Calculated properties

We ran r²SCAN on C15 Pt2Er and found that its bare Drude plasma energy is 3.93 eV, its energy of the lowest-lying plasmon is 12.35 eV, its solar absorptance of an opaque sample is 41 %, its daylight transmittance of a 10 nm film is 12 % and its mean imaginary part of the interband dielectric function from 800 to 2500 nm is 37.
We ran r²SCAN on Cu2BaH4 (Cc) and found that its average partial charge on barium by Bader partitioning is 1.40 e, its average partial charge on copper by Bader partitioning is 0.24 e and its average partial charge on hydrogen by Bader partitioning is -0.47 e.
When NbTa8 (I4/mmm) is calculated with r²SCAN, the g(EF) is 1.30 per eV per atom.
We ran r²SCAN on TlFr2F4 (I4/mmm) and found that its density of states at the Fermi energy including spin-orbit interaction is 0.16 per eV per atom.